Calculated properties

Ta2VFe in Fm-3m, (110) surface, 4.3 Å film; HSE06; density of states within about 0.2 eV of the Fermi level 0.503 states/eV per atom
tetragonal TiNb2Mo3 in P4/mmm; r2SCAN; density of states within about 0.2 eV of the Fermi level 1.090 states/eV per atom
rhombohedral V2CoNiSi2 in R-3m, (11-20) facet, 3.8 Å thick; r2SCAN (remark: doubtful); density of states within about 0.2 eV of the Fermi level 0.724 states/eV per atom; spin polarisation near the Fermi level 30.26 %; largest spin moment on one atom 2.009 μB
monoclinic TiTa2W2Mo4 in C2/m, (100) facet, 12.8 Å thick; HSE06; density of states within about 0.2 eV of the Fermi level 0.559 states/eV per atom
LaPdGa2Si in Imm2; r²SCAN+SOC; density of states within about 0.2 eV of the Fermi level 0.243 states/eV per atom
Ta5Ru6Ni in Immm, (001) surface, 19.1 Å film; HSE06; density of states within about 0.2 eV of the Fermi level 0.369 states/eV per atom
trigonal Ta2V2CN3 in P3m1, (11-20) facet, 7.8 Å thick; HSE12; density of states within about 0.2 eV of the Fermi level 0.197 states/eV per atom
tetragonal LaRhGe in I41md, (110) facet, 6.1 Å thick; r²SCAN+SOC; density of states within about 0.2 eV of the Fermi level 0.752 states/eV per atom
Sc2SiSe in R-3m, (10-10) surface, 10.9 Å film; HSE06; density of states within about 0.2 eV of the Fermi level 0.360 states/eV per atom
tetragonal Co2PdNi in I-4m2; PBEsol; density of states within about 0.2 eV of the Fermi level 1.139 states/eV per atom; mean Fermi velocity 2.870 10⁵ m/s; spin polarisation near the Fermi level -73.83 %; shear modulus (Hill average) 98.95 GPa; Young's modulus (Hill average) 258.5 GPa; elastic constant C11 293.0 GPa
monoclinic Hf6CN5 in C2/m, (100) facet, 20.3 Å thick; PBEsol; density of states within about 0.2 eV of the Fermi level 0.264 states/eV per atom
tetragonal Co2Pt in I4/mmm, (110) facet, 3.7 Å thick; HISS; density of states within about 0.2 eV of the Fermi level 0.277 states/eV per atom; spin polarisation near the Fermi level -23.67 %; largest spin moment on one atom 2.316 μB
rhombohedral BaNi3 in R-3m, (11-20) facet, 6.1 Å thick; PBEsol; density of states within about 0.2 eV of the Fermi level 1.228 states/eV per atom; spin polarisation near the Fermi level -48.29 %; largest spin moment on one atom 0.521 μB
HfCoAl2, film with its surfaces parallel to the (001) planes, ≈13-Å-thick layer with the outermost Al substituted by Ga, indices in the ordered crystal's lattice basis; PBEsol; density of states within about 0.2 eV of the Fermi level 0.481 states/eV per atom
monoclinic Sr4RhAg2 in C2/m, (110) facet, 8.8 Å thick; HSE06; density of states within about 0.2 eV of the Fermi level 0.565 states/eV per atom
tetragonal Mn2Co4Ga2C in I4/mmm; PBEsol; density of states within about 0.2 eV of the Fermi level 0.586 states/eV per atom; spin polarisation near the Fermi level -12.02 %; shear modulus (Hill average) 97.73 GPa; Young's modulus (Hill average) 254.2 GPa; elastic constant C11 335.9 GPa; elastic constant C12 108.4 GPa